Calculated properties

## PtNi₅Si₆ (Pmm2, orthorhombic)
HSE12s+SOC results
density of states N(E) averaged over approximately E_F ± 0.4 eV: 0.203 states/eV per atom

## MnAgCu₂ (R3̄m, rhombohedral)
PBEsol+DMFT results
largest screened d-shell local moment in the paramagnetic phase: 3.687 μB
instantaneous d-shell moment (maximum over sites): 3.786 μB

## rock-salt HfN
revTPSS results
density of states N(E) averaged over approximately E_F ± 0.2 eV: 0.298 states/eV per atom
avg. Fermi velocity v_F: 11.10 10⁵ m/s

## Tl₂AsGeH (P2₁/m, monoclinic)
vdW-DF-cx results
density of states N(E) averaged over approximately E_F ± 0.2 eV: 0.200 states/eV per atom